Computed values

* Au1 Pd1, film, in (112̄0) orientation,, about 7 Å thick ({110} on the underlying cubic axes), with Pt for the outermost Pd: DFT-PBE (remark: doubtful) density of electronic states g(E) within roughly 0.2 eV on either side of the Fermi level 0.960 states/eV per atom
* B2 C3 Th3 (P2/m, #10), (110) surface plane, 13.0 Å film: DFT-PBEsol density of electronic states g(E) within roughly 0.2 eV on either side of the Fermi level 0.371 states/eV per atom
* L12 ScIn₃: DFT-r2SCAN (remark: doubtful) density of electronic states g(E) within roughly 0.2 eV on either side of the Fermi level 0.475 states/eV per atom, avg. Fermi velocity v_F 6.014 10⁵ m/s
* Au2 Ca1 Cd1, film, in (110) orientation,, about 7 Å thick, with Ag for the outermost Ca: DFT-PBEsol (remark: doubtful) density of electronic states g(E) within roughly 0.2 eV on either side of the Fermi level 0.421 states/eV per atom
* Au, (111) film, about 12 Å thick, with Pt for the outermost Au: DFT (LDA) (remark: doubtful) density of electronic states g(E) within roughly 0.2 eV on either side of the Fermi level 0.564 states/eV per atom
* C1 N1 Ti2 (R3̄m, #166), (112̄0) surface plane, 6.0 Å film: DFT-PBEsol (remark: doubtful) density of electronic states g(E) within roughly 0.2 eV on either side of the Fermi level 0.542 states/eV per atom
* dhcp Co, (0001) surface plane, 6.0 Å film: DFT-PBEsol density of electronic states g(E) within roughly 0.2 eV on either side of the Fermi level 1.176 states/eV per atom, electron spin polarization in an energy window around E_F -73.76 %, largest on-site spin moment 1.651 Bohr magnetons
* N2 V1 W1 (Imm2, #44): DFT-r2SCAN density of electronic states g(E) within roughly 0.2 eV on either side of the Fermi level 0.521 states/eV per atom, avg. Fermi velocity v_F 3.893 10⁵ m/s
* C1 Nb1 Ta1 (P3m1, #156), (112̄0) surface plane, 4.7 Å film: DFT-PBE density of electronic states g(E) within roughly 0.2 eV on either side of the Fermi level 0.842 states/eV per atom
* rock-salt HfC (Fm-3m): WC density of electronic states g(E) within roughly 0.2 eV on either side of the Fermi level 0.144 states/eV per atom
* Ge1 Ni3 Pd1 Si1 (P2₁/m, #11), (010) surface plane, 3.8 Å film: DFT-PBE density of electronic states g(E) within roughly 0.2 eV on either side of the Fermi level 0.979 states/eV per atom
* RuCoGeSi (P21), (100) surface, 9.2 Å film: DFT-PBEsol density of electronic states g(E) within roughly 0.2 eV on either side of the Fermi level 0.528 states/eV per atom, largest on-site spin moment 0.000 Bohr magnetons
* Mo1 S4 Sn1 (Pmmn, #59), 2D sheet, 2 layers: DFT (LDA) density of electronic states g(E) within roughly 0.2 eV on either side of the Fermi level 0.375 states/eV per atom
* L12 Fe₃Ni, (111) surface plane, 4.0 Å film: DFT-PBE density of electronic states g(E) within roughly 0.2 eV on either side of the Fermi level 1.162 states/eV per atom, electron spin polarization in an energy window around E_F -68.61 %, largest on-site spin moment 2.685 Bohr magnetons
* C2 Mo1 V1 (R3̄m, #166), (101̄0) surface plane, 5.2 Å film: vdW-DF-cx density of electronic states g(E) within roughly 0.2 eV on either side of the Fermi level 0.606 states/eV per atom
* Fe2 Mn1 Ni3 (Pmmm, #47), (110) surface plane, 6.1 Å film: DFT-r2SCAN density of electronic states g(E) within roughly 0.2 eV on either side of the Fermi level 0.782 states/eV per atom, electron spin polarization in an energy window around E_F -64.60 %, largest on-site spin moment 3.809 Bohr magnetons